Simulation summary

formula	symmetry	system	method	result
O3-nickel(IV) oxide	-	initial space group C2/m	LDA	formation energy -0.98 eV/atom
ordered SnS1.25Se0.75	Cm	under biaxial strain of -1.5% in the (100) plane	PET-OMAD-S (machine-learned potential)	volume 23.6 Å3/atom